| Crystal | Space group | System | Functional | Remark | Result |
|---|---|---|---|---|---|
| In₄Hf₃O₁₂ | P1 | - | WC | doubtful: it includes the strain energy of another functional's geometry | enthalpy of formation -2.6 eV per atom |
| Mn2CrGeS6 | R3 | neutral Ge interstitial, 30-atom cell | optB88-vdW | - | density of electronic states g(E) within roughly 0.4 eV on either side of the Fermi level 0.565 states/eV per atom; near-E_F spin polarization -56.25 %; total spin magnetic moment of the cell 16.01 μ_B; maximum site-projected spin moment 2.500 μ_B |
| MgRuNi₂C | P4/mmm | Fe_Ru, substitution level 1/6 | PBEsol | doubtful: the average over energy may be far from the value at the Fermi level itself, and can even change the other way | density of electronic states g(E) within roughly 0.4 eV on either side of the Fermi level 0.537 states/eV per atom |
| SrTa₄O₁₁ | P6₃22 | Cd_Ta (site 2 of 2), substitution level 1/8 | r2SCAN | - | unit-cell edge length a 6.352 Å; c lattice constant 12.33 Å; mean dopant-site bond length (CN = 6) 2.142 Å; relative variation of the volume per atom 1.644 % |
| MoNi5 | F-43m | Nb substituting for Mo, 1 in 4 | r2SCAN | - | substitutional energy -1.5 eV |
| Sc₄BiSb₂ | I4̄2d | Ge_Sb, substitution level 1/8 | PBEsol | - | density of electronic states g(E) within roughly 0.4 eV on either side of the Fermi level 0.938 states/eV per atom |
| Fr₂ScTlBr₆ | Fm3̄m | I_Br, substitution level 1/24 | HSE06 | - | computed width of the largest electronic gap close to E_F 3.975 eV; computed energy of the lowest unoccupied state relative to the highest occupied state 3.975 eV |
| Pt3Al | P4/mbm | Ag substituting for Pt (site 2 of 3), 1 in 24 | r2SCAN | - | density of electronic states g(E) within roughly 0.4 eV on either side of the Fermi level 0.469 states/eV per atom |
| BaIrNiAs₂(100) surface | I4̄m2 | film thickness 8.0 Å | HSE06 | - | computed electronic band gap 0.0 eV |
| Ga₅Al₃As₆Sb₂ | Pm | Vac_As⁰ (site 6 of 6), 32-atom host supercell | HSE06 | doubtful: a missing or small moment may come from starting with too little spin, or none | computed energy of the lowest unoccupied state relative to the highest occupied state 0.000 eV; total spin magnetic moment of the cell 0.000 μ_B; maximum site-projected spin moment 0.000 μ_B |
| Pt₃Ni₅GeSi₃ | Pm | Vac_Pt⁰ (10-fold site), 24-atom host supercell | optB88-vdW | - | density of electronic states g(E) within roughly 0.4 eV on either side of the Fermi level 0.276 states/eV per atom |
| VW₂B₂ | P4/mbm | Sn_V, substitution level 1/6 | HSE06 | - | density of electronic states g(E) within roughly 0.4 eV on either side of the Fermi level 0.315 states/eV per atom |
| Cu2Sb-type MnAlGe | P4/nmm | Fe substituting for Al, 1 in 8 | r2SCAN | - | substitutional energy 0.9 eV |
| Li₂CrO₄ | R3̄ | N_O (site 3 of 4), substitution level 1/24 | RS-DDH | - | computed width of the largest electronic gap close to E_F 3.824 eV; computed energy of the lowest unoccupied state relative to the highest occupied state 3.824 eV; total spin magnetic moment of the cell 1 μ_B; maximum site-projected spin moment 0.618 μ_B |
| MgPbSnS₃ | P3m1 | Vac_Mg⁰, 24-atom supercell, referenced to the pure elements | r2SCAN | - | defect formation enthalpy ΔH_f 2.5 eV |
| HgTeSe₂ | - | As_Se in a sheet, substitution level 1/24 | r2SCAN | - | VBM depth below vacuum 5.6 eV |